Within DFT (PBEsol), a neutral vacancy on the S sublattice (VS) in gunningite (H$_{2}$ZnSO$_{5}$) (cell size N$_{atoms}$ = 36) is found to have a net spin magnetic moment per cell of 6 μB and a maximum site-projected spin moment of 1.404 μB.

Se replacing P (SeP) in Al$_{4}$PAsSb$_{2}$ [#38] (site fraction 1/4) was studied in mBJ (remark: doubtful), where its net spin magnetic moment per cell equals 0.111 μB and its maximum site-projected spin moment equals 0.009 μB.

Within r2SCAN meta-GGA, TiIn7As5Sb3 [Cm] (far pair) is found to have a net spin magnetic moment per cell of 1.997 μB and a maximum site-projected spin moment of 0.872 μB.

Within r2SCAN+rVV10, F replacing N (FN) (site 4 of 8) in ZnN$_{6}$ [#5] (8.33% F-doped) (remark: doubtful: it relaxed to a cell whose proportions differ from the given one's by over 8%) is found to have a net spin magnetic moment per cell of 2 μB and a maximum site-projected spin moment of 0.616 μB.

A neutral Ti-on-Sc antisite defect (TiSc) (site 2 of 4) in TiHfSc$_{4}$O$_{10}$ [#8] (cell size N$_{atoms}$ = 48) was studied in r2SCAN+D3(BJ), where its net spin magnetic moment per cell equals 1 μB and its maximum site-projected spin moment equals 0.448 μB.

Al substituting for V in MoVTe4 [P-3m1] (1 in 6) was studied in r2SCAN+rVV10 (remark: doubtful: the moment doesn't fit the electron count, so bands are partly filled on this k-mesh), where its net spin magnetic moment per cell equals 5.875 μB and its maximum site-projected spin moment equals 1.552 μB.

A neutral vacancy on the In sublattice (VIn) (site 3 of 8) in In$_{8}$P$_{3}$As$_{2}$Sb$_{3}$ [#8] (cell size N$_{atoms}$ = 48) was studied in AM05 (remark: doubtful: the moment doesn't fit the electron count, so bands are partly filled on this k-mesh), where its net spin magnetic moment per cell equals 0.557 μB and its maximum site-projected spin moment equals 0.063 μB.

Within r2SCAN+rVV10, a neutral vacancy on the In sublattice (VIn) (site 4 of 5) in ordered In$_{0.625}$Al$_{0.375}$Sb [#8] (cell size N$_{atoms}$ = 48) (remark: doubtful: the moment doesn't fit the electron count, so bands are partly filled on this k-mesh) is found to have a net spin magnetic moment per cell of 0.555 μB and a maximum site-projected spin moment of 0.087 μB.

Within r2SCAN+rVV10, Cr replacing B (CrB) in cubic boron monoarsenide [#216] (site fraction 1/27) is found to have a net spin magnetic moment per cell of 3 μB and a maximum site-projected spin moment of 2.803 μB.

Within r2SCAN meta-GGA, a neutral vacancy on the Zn sublattice (VZn) (site 3 of 4) in ordered Cd$_{0.5}$Zn$_{0.5}$O [#8] (cell size N$_{atoms}$ = 32) (remark: doubtful: the moment doesn't fit the electron count, so bands are partly filled on this k-mesh) is found to have a net spin magnetic moment per cell of 1.871 μB and a maximum site-projected spin moment of 0.407 μB.

Al replacing Ge (AlGe) (site 2 of 2) in Ge$_{2}$Bi$_{2}$Te$_{5}$ [#160] (site fraction 1/8) was studied in r2SCANh, where its net spin magnetic moment per cell equals 1 μB and its maximum site-projected spin moment equals 0.171 μB.

A neutral vacancy on the Cl sublattice (VCl) (1-fold site) in iodine(I) chloride (ICl) [#8] (cell size N$_{atoms}$ = 32) was studied in rVV10, where its net spin magnetic moment per cell equals 0.999 μB and its maximum site-projected spin moment equals 0.261 μB.

A neutral Au vacancy in Cs2Au2SnS4 [Fddd] (36-atom cell) was studied in r2SCAN meta-GGA, where its net spin magnetic moment per cell equals 1 μB and its maximum site-projected spin moment equals 0.213 μB.

Zn replacing Ga (Zn$_{\mathrm{Ga}}$) in GaNi$_{9}$V$_{2}$ [#123] (site fraction 1/4) was studied in r2SCAN meta-GGA (remark: doubtful), where its net spin magnetic moment per cell equals 2.505 μB.

Within r2SCAN meta-GGA, Br substituting for F (next to 1 Mg and 2 Mn) in MgMnF4 [P21/c] (1 in 24) is found to have a net spin magnetic moment per cell of 0.000 μB and a maximum site-projected spin moment of 4.439 μB.

P substituting for O (2-fold site) in Rb3NaW2O8 [P-3m1] (1 in 16) was studied in r2SCAN+D3(BJ)-ATM, where its net spin magnetic moment per cell equals 1 μB and its maximum site-projected spin moment equals 0.440 μB.

Within r2SCAN meta-GGA, a neutral P interstitial in In2Al3P4Sb [Cm] (30-atom cell) is found to have a net spin magnetic moment per cell of 1 μB and a maximum site-projected spin moment of 0.238 μB.

Within DFT (PBEsol), As replacing S (AsS) (next to 2 Hg and 2 Zn) in Zn$_{2}$HgS$_{3}$ [#8] (site fraction 1/15) (remark: doubtful: it relaxed to a cell whose proportions differ from the given one's by over 8%) is found to have a net spin magnetic moment per cell of 0.708 μB and a maximum site-projected spin moment of 0.132 μB.

Within DFT (PBEsol), a neutral Ca vacancy in Ba2SrCaO4 [P2/m] (32-atom cell) is found to have a net spin magnetic moment per cell of 2 μB and a maximum site-projected spin moment of 0.348 μB.

Within r2SCAN meta-GGA, a neutral In vacancy in InAl5PAs5 [P3m1] (48-atom cell) is found to have a net spin magnetic moment per cell of 1.043 μB and a maximum site-projected spin moment of 0.432 μB.

S substituting for O in CaCu3Sn4O12 [Im-3] (1 in 24) was studied in r2SCAN meta-GGA, where its net spin magnetic moment per cell equals 6 μB and its maximum site-projected spin moment equals 0.680 μB.

Within r2SCAN+rVV10, N substituting for O (site 3 of 3) in Rb2LiAsO4 [Cmc21] (1 in 24) (remark: doubtful: the cell isn't fully relaxed) is found to have a net spin magnetic moment per cell of 1 μB and a maximum site-projected spin moment of 0.632 μB.

Within r2SCAN meta-GGA, Nb replacing La (NbLa) in orthorhombic lanthanum gallium oxide [#62] (site fraction 1/8) is found to have a net spin magnetic moment per cell of 2 μB and a maximum site-projected spin moment of 1.514 μB.

Within HSE06 hybrid DFT, Fe substituting for Bi in La7Bi2SbN2 [I4/mmm] (1 in 4) is found to have a net spin magnetic moment per cell of 3.01 μB and a maximum site-projected spin moment of 3.327 μB.

Sb replacing Se (SbSe) (site 4 of 4) in 4M-yttrium selenide fluoride (site fraction 1/16) was studied in r2SCAN meta-GGA, where its net spin magnetic moment per cell equals 1 μB and its maximum site-projected spin moment equals 0.426 μB.

Si substituting for O in CdIn2O4 [I41/amd] (1 in 16) was studied in DFT (PBEsol) (remark: doubtful: the moment doesn't fit the electron count, so bands are partly filled on this k-mesh), where its net spin magnetic moment per cell equals 0.553 μB and its maximum site-projected spin moment equals 0.110 μB.

Within DFT (PBEsol), a neutral vacancy on the Ca sublattice (VCa) in Mn$_{2}$CaNAs [#63] (cell size N$_{atoms}$ = 30) is found to have a net spin magnetic moment per cell of 0.000 μB and a maximum site-projected spin moment of 1.861 μB.

A neutral vacancy on the F sublattice (VF) in SnMn$_{2}$F$_{6}$ [#162] (cell size N$_{atoms}$ = 27) was studied in DFT-LDA (remark: doubtful), where its net spin magnetic moment per cell equals 29 μB and its maximum site-projected spin moment equals 4.840 μB.

Si replacing N (SiN) (site 1 of 7) in AlGa$_{6}$N$_{7}$ [#160] (4.76% Si-doped) was studied in HSE12 (remark: doubtful: the k-mesh, or the interpolation on it, may be too coarse), where its net spin magnetic moment per cell equals 0.000 μB and its maximum site-projected spin moment equals 0.000 μB.

Within DFT (PBEsol), neutral H in an interstitial position (H$_{\mathrm{i}}$) in AcKCl$_{4}$ [#123] (cell size N$_{atoms}$ = 24) is found to have a net spin magnetic moment per cell of 1 μB and a maximum site-projected spin moment of 0.869 μB.

Within DFT (PBEsol), Nb replacing Hf (NbHf) in HfZn$_{2}$O$_{4}$ [#55] (site fraction 1/4) is found to have a net spin magnetic moment per cell of 0.934 μB and a maximum site-projected spin moment of 0.657 μB.

Within r2SCAN+D3(BJ), Tl substituting for Sn in RbSnCl3 [R-3] (25% Tl) is found to have a net spin magnetic moment per cell of 1 μB and a maximum site-projected spin moment of 0.299 μB.